* trigonal Mo₃W₈Te₆S₁₆ in #150: HSE06+D3 computed band gap 1.21 eV
* YIrTeS2 in Pnma: r2SCAN meta-GGA computed band gap 0.98 eV